Relaxed structures from a DFT study of a free-standing (10-10) film of 6 cation layers cut from wurtzite (P63mc) AlN; 3×2 cell, bare, doped with 1 La for Al per 92 Å² cell

They can include metastable forms, forms that only their symmetry keeps from distorting, and reference structures, such as a clean host or a free molecule. Many lattices were held, and may come from another functional. Learned potentials proposed many of the starting structures, and made any amorphous part.

A film (71 Al, 1 La and 72 N atoms), relaxed in r2SCAN+rVV10:
144
Lattice="9.3051 0 0 0 9.939 0 0 0 29" pbc="T T F"
N 0.002 1.856 6.981
N 3.104 1.856 6.982
N 6.206 1.856 6.981
N 0.002 6.825 6.982
N 3.104 6.825 6.982
N 6.206 6.825 6.982
Al 0.002 0.107 7.185
Al 3.104 0.106 7.185
Al 6.206 0.106 7.185
Al 0.002 5.076 7.186
Al 3.104 5.076 7.186
Al 6.206 5.076 7.186
Al 1.553 2.437 7.749
Al 4.655 2.437 7.748
Al 7.757 2.437 7.749
Al 1.553 7.407 7.749
Al 4.655 7.407 7.748
Al 7.757 7.407 7.749
N 1.553 4.334 7.826
N 4.655 4.334 7.825
N 7.757 4.334 7.826
N 1.553 9.304 7.825
N 4.655 9.304 7.824
N 7.757 9.304 7.825
N 1.553 1.876 9.623
N 4.655 1.876 9.622
N 7.757 1.876 9.623
N 1.553 6.845 9.623
N 4.655 6.845 9.622
N 7.757 6.845 9.623
Al 1.553 4.96 9.662
Al 4.655 4.96 9.661
Al 7.757 4.96 9.662
Al 1.552 9.93 9.66
Al 4.655 9.93 9.66
Al 7.756 9.93 9.66
Al 0.002 2.452 10.503
Al 3.104 2.452 10.501
Al 6.206 2.452 10.503
N 0.002 4.355 10.52
N 3.104 4.355 10.518
N 6.206 4.355 10.519
Al 0.002 7.422 10.503
Al 3.104 7.421 10.502
Al 6.206 7.421 10.502
N 0.002 9.325 10.518
N 3.104 9.324 10.517
N 6.206 9.325 10.517
N 0.002 1.872 12.307
N 3.104 1.872 12.304
N 6.206 1.873 12.307
Al 0.002 4.947 12.317
Al 3.104 4.947 12.316
Al 6.206 4.947 12.317
N 0.002 6.841 12.307
N 3.104 6.842 12.306
N 6.206 6.841 12.306
Al 0.002 9.917 12.314
Al 3.104 9.917 12.313
Al 6.206 9.917 12.314
Al 1.554 2.458 13.198
Al 4.653 2.458 13.197
Al 7.757 2.459 13.2
N 1.553 4.356 13.205
N 4.655 4.356 13.205
N 7.756 4.356 13.206
Al 1.553 7.428 13.197
Al 4.655 7.428 13.197
Al 7.756 7.428 13.198
N 1.553 9.325 13.202
N 4.655 9.325 13.201
N 7.756 9.325 13.203
N 1.557 1.87 14.989
N 4.651 1.87 14.989
N 7.757 1.873 14.994
Al 1.554 4.942 15
Al 4.654 4.942 15
Al 7.757 4.942 15.002
N 1.553 6.839 14.991
N 4.655 6.839 14.991
N 7.756 6.839 14.991
Al 1.554 9.913 14.995
Al 4.654 9.913 14.995
Al 7.757 9.914 14.996
Al 0.009 2.462 15.88
Al 3.104 2.459 15.889
Al 6.199 2.462 15.88
N 0.004 4.357 15.895
N 3.104 4.355 15.895
N 6.204 4.357 15.895
Al 0.002 7.43 15.878
Al 3.104 7.43 15.877
Al 6.206 7.43 15.878
N 0.002 9.325 15.888
N 3.104 9.325 15.886
N 6.205 9.325 15.887
N 0.019 1.876 17.67
N 3.105 1.867 17.682
N 6.19 1.876 17.67
Al 0.008 4.929 17.701
Al 3.105 4.932 17.699
Al 6.201 4.929 17.701
N 0.002 6.833 17.674
N 3.104 6.835 17.672
N 6.207 6.833 17.674
Al 0.005 9.915 17.688
Al 3.104 9.911 17.687
Al 6.204 9.915 17.687
Al 7.757 2.465 18.496
Al 1.553 7.439 18.524
Al 4.655 7.439 18.524
Al 7.757 7.444 18.523
Al 1.58 2.469 18.585
Al 4.63 2.469 18.585
N 1.56 4.363 18.593
N 4.649 4.363 18.593
N 7.757 4.354 18.588
N 1.555 9.322 18.565
N 4.654 9.321 18.565
N 7.757 9.329 18.572
N 7.758 1.843 20.324
N 1.497 1.839 20.368
N 4.712 1.839 20.367
Al 1.576 4.929 20.448
Al 4.634 4.928 20.448
N 1.555 6.84 20.362
N 4.654 6.84 20.363
N 7.757 6.818 20.363
Al 1.529 9.902 20.413
Al 4.681 9.902 20.413
Al 7.757 9.892 20.446
Al 7.757 4.932 20.459
Al 6.237 2.609 20.927
Al 9.278 2.61 20.928
Al 0.001 7.563 20.996
Al 3.105 7.591 21.004
Al 6.208 7.562 20.996
N 0.012 4.349 21.237
N 6.197 4.348 21.237
N -0.001 9.306 21.23
N 6.21 9.306 21.23
N 3.105 9.363 21.235
N 3.105 4.439 21.309
La 3.105 2.391 22.019

A film (71 Al, 1 La and 72 N atoms), relaxed in r2SCAN+rVV10:
144
Lattice="9.3051 0 0 0 9.939 0 0 0 28.7" pbc="T T F"
N 0 1.84 6.998
N 3.103 1.84 6.998
N 6.205 1.84 6.998
N 0 6.809 6.996
N 3.103 6.81 6.997
N 6.206 6.809 6.996
Al 0.001 0.09 7.202
Al 3.103 0.09 7.203
Al 6.206 0.09 7.203
Al 0 5.06 7.201
Al 3.103 5.06 7.201
Al 6.206 5.06 7.202
Al 1.552 2.422 7.764
Al 4.655 2.422 7.764
Al 7.755 2.421 7.766
N 1.552 4.319 7.839
N 4.655 4.319 7.84
N 7.756 4.319 7.844
Al 1.551 7.391 7.762
Al 4.655 7.391 7.762
Al 7.755 7.391 7.766
N 1.552 9.288 7.841
N 4.654 9.288 7.842
N 7.756 9.288 7.844
N 1.551 1.862 9.638
N 4.655 1.862 9.638
N 7.755 1.862 9.642
N 1.55 6.832 9.636
N 4.656 6.832 9.636
N 7.755 6.831 9.641
Al 1.551 4.946 9.674
Al 4.655 4.947 9.674
Al 7.756 4.946 9.68
Al 1.551 9.916 9.677
Al 4.655 9.917 9.677
Al 7.755 9.916 9.68
Al 0.002 2.44 10.52
Al 3.103 2.44 10.514
Al 6.204 2.44 10.52
N 0.003 4.342 10.537
N 3.103 4.342 10.527
N 6.203 4.343 10.537
Al 0.001 7.408 10.52
Al 3.103 7.41 10.509
Al 6.205 7.409 10.52
N 0.001 9.312 10.538
N 3.103 9.313 10.532
N 6.204 9.312 10.538
N 0.002 1.861 12.326
N 3.103 1.86 12.318
N 6.204 1.861 12.326
Al 0.004 4.936 12.335
Al 3.103 4.938 12.321
Al 6.202 4.936 12.335
N 0.003 6.831 12.326
N 3.103 6.831 12.307
N 6.203 6.831 12.326
Al 0.001 9.905 12.335
Al 3.103 9.907 12.329
Al 6.205 9.905 12.335
Al 1.557 2.447 13.213
Al 4.65 2.447 13.214
Al 7.756 2.449 13.216
N 1.562 4.344 13.219
N 4.644 4.345 13.219
N 7.756 4.346 13.219
Al 1.561 7.419 13.207
Al 4.645 7.42 13.207
Al 7.755 7.414 13.221
N 1.554 9.317 13.222
N 4.651 9.317 13.222
N 7.755 9.312 13.225
N 1.564 1.856 15.008
N 4.642 1.856 15.008
N 7.756 1.854 15.009
Al 1.567 4.943 15.01
Al 4.639 4.943 15.009
Al 7.755 4.931 15.016
N 1.573 6.836 14.993
N 4.633 6.836 14.993
N 7.756 6.832 15.022
Al 1.557 9.898 15.019
Al 4.649 9.898 15.019
Al 7.755 9.897 15.02
Al 0.008 2.447 15.883
Al 6.198 2.447 15.882
Al 3.103 2.46 15.904
N 0.022 4.329 15.866
N 6.184 4.329 15.866
Al 0.022 7.421 15.892
Al 3.103 7.409 15.929
Al 6.184 7.422 15.892
N 0.005 9.322 15.918
N 3.103 9.307 15.927
N 6.201 9.322 15.918
N 3.103 4.363 15.959
N 0.181 6.759 17.616
N 6.025 6.759 17.617
N 0.013 1.903 17.694
N 3.103 1.863 17.702
N 6.193 1.903 17.694
Al 0.05 4.874 17.665
Al 6.156 4.874 17.665
Al 3.103 9.902 17.714
Al 6.22 9.932 17.715
Al 9.292 9.931 17.715
Al 3.103 4.931 17.787
N 3.103 6.835 17.781
Al 7.756 2.56 18.536
N 7.756 4.435 18.495
Al 1.559 2.464 18.564
Al 4.647 2.465 18.564
Al 1.562 7.456 18.593
Al 4.644 7.456 18.593
N 1.546 9.336 18.61
N 4.66 9.336 18.61
N 7.756 9.458 18.622
N 1.545 4.34 18.684
N 4.661 4.341 18.684
La 7.756 7.095 19.044
N 1.577 1.85 20.401
N 4.63 1.851 20.4
N 7.756 1.909 20.376
Al 7.756 0.032 20.452
N 1.432 6.833 20.522
N 4.774 6.833 20.522
Al 1.568 9.89 20.454
Al 4.639 9.89 20.454
Al 1.501 4.917 20.562
Al 4.706 4.918 20.562
Al 0.013 2.538 21.048
Al 6.194 2.538 21.048
Al 3.104 2.64 21.036
Al 3.103 7.491 21.044
N 3.104 9.247 21.229
N 3.104 4.391 21.276
N 6.21 9.395 21.255
N 9.302 9.395 21.256
N 0.072 4.234 21.537
N 6.135 4.234 21.537
Al 0.053 7.659 21.537
Al 6.154 7.659 21.537
Al 7.756 4.968 21.633
N 7.756 6.785 21.704

A film (71 Al, 1 La and 72 N atoms), relaxed in r2SCAN+rVV10:
144
Lattice="9.3051 0 0 0 9.939 0 0 0 28.4" pbc="T T F"
N 3.094 1.86 7.04
N 6.199 1.86 7.04
N 9.299 1.86 7.044
N 3.091 6.83 7.019
N 6.202 6.829 7.019
N 9.299 6.828 7.028
Al 3.094 0.111 7.243
Al 6.199 0.111 7.242
Al 9.299 0.111 7.245
Al 3.094 5.08 7.234
Al 6.199 5.08 7.234
Al 9.299 5.079 7.242
Al 1.545 2.442 7.81
Al 4.647 2.442 7.802
Al 7.748 2.442 7.81
Al 1.543 7.41 7.796
Al 4.647 7.411 7.778
Al 7.75 7.41 7.796
N 1.546 4.339 7.883
N 4.646 4.339 7.871
N 7.747 4.339 7.883
N 1.544 9.308 7.886
N 4.647 9.308 7.877
N 7.749 9.308 7.886
N 4.647 6.85 9.638
Al 4.647 0.001 9.715
N 1.545 1.883 9.686
N 4.647 1.883 9.676
N 7.749 1.883 9.686
Al 1.547 4.965 9.718
Al 4.647 4.966 9.707
Al 7.747 4.965 9.718
N 1.544 6.852 9.671
N 7.751 6.852 9.671
Al 1.543 9.938 9.723
Al 7.751 9.938 9.723
Al 3.108 7.431 10.525
Al 6.186 7.431 10.525
Al 3.1 2.458 10.561
Al 6.194 2.458 10.561
Al 9.3 2.46 10.567
N 3.101 4.36 10.573
N 6.193 4.36 10.573
N 9.3 4.365 10.578
Al 9.3 7.428 10.557
N 3.097 9.335 10.577
N 6.197 9.335 10.577
N 9.3 9.331 10.588
N 3.128 6.854 12.306
N 6.167 6.854 12.306
N 3.105 1.876 12.368
N 6.19 1.876 12.368
N 9.3 1.87 12.375
Al 3.104 4.963 12.369
Al 6.191 4.963 12.37
Al 9.3 4.965 12.376
N 9.3 6.866 12.376
Al 3.102 9.921 12.379
Al 6.193 9.921 12.38
Al 9.3 9.916 12.391
Al 1.553 2.483 13.24
Al 7.742 2.483 13.24
N 1.548 4.356 13.238
N 7.748 4.356 13.238
Al 1.601 7.426 13.215
Al 7.693 7.426 13.215
Al 4.648 2.467 13.277
N 4.648 4.371 13.287
Al 4.647 7.428 13.255
N 1.549 9.34 13.297
N 4.647 9.329 13.28
N 7.746 9.34 13.297
N 1.798 6.725 14.912
N 7.497 6.725 14.912
Al 1.576 0.113 15.061
Al 7.72 0.113 15.061
N 4.648 1.866 15.075
N 1.583 1.992 15.054
N 7.713 1.992 15.054
Al 1.601 4.88 15.052
Al 7.696 4.88 15.052
Al 4.648 4.965 15.089
N 4.648 6.857 15.065
Al 4.648 9.912 15.077
Al 3.125 2.484 15.988
Al 6.17 2.484 15.988
Al 9.301 2.458 15.988
N 3.129 4.355 16.015
N 6.168 4.355 16.015
N 9.301 4.442 16.019
Al 3.143 7.431 15.956
Al 6.152 7.431 15.956
N 3.078 9.337 15.976
N 6.218 9.338 15.976
N 9.3 9.77 15.993
La 9.3 7.447 16.065
Al 9.301 0.097 17.849
N 3.102 1.862 17.78
N 6.195 1.862 17.78
N 9.301 1.979 17.843
Al 3.101 4.943 17.813
Al 6.195 4.943 17.813
N 3.077 6.857 17.79
N 6.219 6.857 17.79
Al 3.093 9.898 17.793
Al 6.204 9.898 17.793
Al 9.301 4.867 17.928
N 9.301 6.706 18.237
Al 4.648 2.484 18.647
Al 1.581 2.488 18.678
Al 7.715 2.489 18.678
N 1.596 4.347 18.741
N 7.7 4.347 18.741
N 4.648 4.374 18.707
Al 4.648 7.439 18.665
N 1.535 9.328 18.683
N 4.648 9.321 18.675
N 7.761 9.328 18.683
Al 1.579 7.43 18.8
Al 7.717 7.43 18.8
N 1.551 1.837 20.5
N 4.648 1.847 20.469
N 7.746 1.837 20.5
N 4.649 6.818 20.518
Al 4.648 9.9 20.54
Al 1.568 4.915 20.62
Al 4.649 4.908 20.597
Al 7.729 4.915 20.62
N 1.595 6.813 20.632
N 7.701 6.813 20.633
Al 1.546 9.886 20.575
Al 7.751 9.886 20.575
Al 3.105 2.568 21.147
Al 6.192 2.568 21.148
Al 9.301 2.583 21.124
Al 9.301 7.534 21.177
Al 3.131 7.576 21.218
Al 6.166 7.576 21.218
N 9.301 4.33 21.343
N 3.109 9.332 21.337
N 6.187 9.332 21.338
N 9.301 9.292 21.329
N 3.111 4.311 21.381
N 6.186 4.311 21.381

A film (71 Al, 1 La and 72 N atoms), relaxed in r2SCAN+rVV10:
144
Lattice="9.3051 0 0 0 9.939 0 0 0 28.4" pbc="T T F"
N 3.108 6.82 6.986
N 0.005 1.853 7.087
N 3.107 1.853 7.064
N 6.21 1.852 7.087
N 0.001 6.82 7.063
N 6.214 6.82 7.063
Al 3.108 5.074 7.247
Al 0.004 0.104 7.291
Al 3.107 0.107 7.274
Al 6.211 0.103 7.292
Al 0.007 5.07 7.277
Al 6.208 5.07 7.277
Al 1.562 2.434 7.84
Al 4.653 2.434 7.841
Al 1.572 7.401 7.789
Al 4.643 7.402 7.789
Al 7.76 7.402 7.836
Al 7.76 2.434 7.853
N 1.565 4.331 7.909
N 4.651 4.331 7.909
N 7.76 4.332 7.92
N 1.559 9.299 7.917
N 4.656 9.299 7.917
N 7.76 9.297 7.937
N 1.594 6.844 9.639
N 4.62 6.844 9.638
N 1.566 1.864 9.717
N 4.647 1.864 9.717
N 7.76 1.856 9.731
Al 1.567 4.962 9.744
Al 4.648 4.962 9.744
N 7.76 6.856 9.73
Al 7.76 4.964 9.756
Al 1.562 9.92 9.76
Al 4.651 9.919 9.76
Al 7.76 9.912 9.778
Al 0.068 7.403 10.543
Al 6.146 7.402 10.542
Al 3.107 2.446 10.617
Al 0.014 2.461 10.576
Al 6.2 2.461 10.576
N 0.01 4.339 10.578
N 6.204 4.339 10.578
N 3.107 4.356 10.635
Al 3.107 7.409 10.587
N 3.107 9.314 10.632
N 0.011 9.323 10.651
N 6.202 9.322 10.651
N 0.271 6.702 12.246
N 5.942 6.702 12.246
Al 0.038 0.11 12.416
Al 6.174 0.11 12.416
N 3.106 1.853 12.427
N 0.045 1.984 12.402
N 6.167 1.984 12.402
Al 0.063 4.862 12.397
Al 6.149 4.861 12.397
Al 3.106 4.957 12.438
N 3.106 6.847 12.406
Al 3.106 9.902 12.433
Al 7.759 2.437 13.337
Al 1.585 2.468 13.345
Al 4.627 2.469 13.344
Al 1.603 7.414 13.302
Al 4.609 7.414 13.302
N 1.535 9.325 13.33
N 4.677 9.325 13.33
N 7.759 9.769 13.342
N 1.588 4.34 13.363
N 4.624 4.34 13.363
N 7.759 4.422 13.35
La 7.759 7.438 13.364
N 1.556 1.854 15.136
N 4.653 1.854 15.136
Al 1.557 4.941 15.149
Al 4.652 4.941 15.149
N 1.535 6.85 15.131
N 4.674 6.851 15.131
Al 1.549 9.896 15.139
Al 4.661 9.896 15.139
Al 7.757 0.1 15.189
N 7.757 1.978 15.191
Al 7.757 4.859 15.238
N 7.757 6.696 15.519
Al 3.105 2.457 16.034
Al 3.104 7.423 16.037
N 3.105 9.315 16.037
N 6.22 9.322 16.041
N 9.294 9.321 16.041
Al 0.034 2.47 16.063
Al 6.175 2.47 16.063
N 0.048 4.338 16.084
N 6.161 4.338 16.083
N 3.105 4.359 16.053
Al 0.024 7.411 16.149
Al 6.185 7.411 16.148
N 3.104 1.864 17.832
N 3.104 6.834 17.845
Al 3.104 9.901 17.848
N 0.008 1.855 17.851
N 6.199 1.856 17.851
Al 0.015 4.933 17.884
Al 3.104 4.926 17.866
Al 6.193 4.933 17.884
N 0.038 6.834 17.934
N 6.169 6.834 17.933
Al 0.005 9.894 17.866
Al 6.203 9.895 17.866
Al 1.559 2.464 18.709
Al 4.648 2.465 18.709
Al 7.756 2.466 18.7
N 7.756 4.353 18.745
Al 7.756 7.428 18.735
N 1.562 9.325 18.743
N 4.646 9.325 18.743
N 7.756 9.316 18.74
N 1.563 4.348 18.762
N 4.645 4.348 18.762
Al 1.58 7.441 18.751
Al 4.628 7.441 18.751
N 1.555 1.838 20.542
N 4.652 1.839 20.542
N 7.756 1.837 20.535
Al 1.559 4.907 20.638
Al 4.648 4.908 20.639
Al 7.756 4.908 20.628
N 1.566 6.808 20.584
N 4.64 6.809 20.584
N 7.756 6.806 20.571
Al 1.555 9.884 20.619
Al 4.652 9.885 20.619
Al 7.756 9.88 20.614
Al 0.001 2.576 21.178
Al 3.103 2.574 21.193
Al 6.205 2.577 21.178
Al 0.004 7.549 21.197
Al 6.203 7.549 21.198
Al 3.103 7.557 21.238
N 0.002 4.324 21.391
N 3.104 4.32 21.414
N 6.205 4.324 21.392
N 0.002 9.301 21.381
N 3.103 9.311 21.397
N 6.204 9.301 21.381
